formula, symmetry, system, theory, result
AlB3N4, "R3m, no. 160", "As replacing N (AsN) (site 2 of 4), 6.25% As-doped", r²SCAN, lattice constant a 2.761 Å; unit-cell edge length c 27.17 Å; mean dopant-site bond length (CN = 3) 1.913 Å; relative change in volume per atom 6.714 %
In3Ga3S2Te4, Cm, "sheet, 1 layer", rVV10, CBM depth below vacuum 4.41 eV
CoSn2 (cobalt distannide), "I4/mcm, no. 140", "Pt replacing Co (PtCo), 1/8 substitution", PET-OMat-S (machine-learned potential), energy of substitution -0.87 eV
TiCrAl6, "P4/mmm, no. 123", -, HISS, density of electronic states g(E) within roughly 0.4 eV on either side of the Fermi level 0.254 states/eV per atom; DOS spin polarization near EF -32.97 %; largest local spin magnetic moment μ_spin 3.494 μB